Computed values

Within HSE06 on r2SCAN geometries, GaN [P63mc] (hexagonal wurtzite, compressive loading parallel to [2-1-10], cell otherwise free to deform) (remark: not checked against measurements; in r2SCAN an instability sets in before the peak) is found to have an ideal compressive strength (estimated at the r2SCAN peak strain) of 178.3 GPa.

Within r2SCAN ΔSCF on r2SCAN+rVV10 geometries, a C atom (in a molecule with no bond to the surface; bonded to H, N and 2 C; one of 2 alike) of intact adsorbed SiH3(NiPr2) on amorphous SiO2 with 4.1 OH per nm² (coverage 0.69 per nm²) (remark: not checked against measurements; one small patch, and a learned potential made the glass; the surface is metastable, as it has a lower form; at best metastable, as a reacted form is lower) is found to have a core-level C 1s binding-energy shift (relative to C bonded to H, N and 2 C in gaseous SiH3(NiPr2)) of 0.18 eV, an initial-state part of the C 1s shift (relative to C bonded to H, N and 2 C in gaseous SiH3(NiPr2)) of 0.85 eV and a final-state (screening) part of the C 1s shift (relative to C bonded to H, N and 2 C in gaseous SiH3(NiPr2)) of -0.67 eV.

a-InGaZnO4:H_i (mean over 3 sites with 3 In around the hydroxyl's O, Fermi level at the conduction band minimum, against ½H2) was studied in DFT-HSE06 (remark: a learned potential made the glass; not checked against measurements), where its energy of formation for charge state +1 equals -0.60 eV.

Within HSE06 on r2SCAN+rVV10 geometries, polar Pca2₁ ZrO2 containing Y on 6.25% of cation sites together with compensating O-site vacancies on 1.56% of O sites ((001) film with ε_xx = ε_yy = +3% in the film plane, one Zr30Y2O63 SQS supercell, homogeneous reversal via space group Pbcm, O atoms traversing the cation planes) is found to have a calculated band-gap energy (at the transition state) of 4.31 eV.

Within r2SCAN+rVV10, a surface Hf atom (bonded to 6 O, and to Br of the adsorbate; 2.0 Å below the adsorbate-free surface's top heavy atom) beside reacted HBr (split into Br (on Hf) and H (on O)) on hydroxylated monoclinic HfO2(-111), with 2.3 terminal OH and 2.3 bridging OH per nm² (coverage 0.76 per nm²) (remark: other products may be lower) is found to have a shortest Hf–O bond of 2.06 Å, a d_max(Hf–O) of 2.21 Å and a Hf–Br bond length to the adsorbate of 2.75 Å.

dissociative ionization of gaseous MoOCl into MoO + Cl⁺ + 2 e⁻ by electron impact was studied in ωB97M-V//ωB97X-D3(BJ) (remark: not checked against measurements), where its thermochemical onset at 0 K equals 17.72 eV.

Within B2GP-PLYP-D3(BJ)//ωB97X-D3(BJ), gaseous ReH3 (name: rhenium trihydride) (remark: not checked against measurements; a ground state's spin is unsure; spin-contaminated) is found to have a vertical ionization energy of 8.98 eV.

Within r2SCAN+rVV10//rev-vdW-DF2, SiN(CH3)2(ads) + H(ads) → HN(CH3)2(ads) + Si(ads) on Si-terminated tetragonal MoSi2(112) (remark: not checked against measurements) is found to have a Δ_rE for separately adsorbed species of -0.14 eV.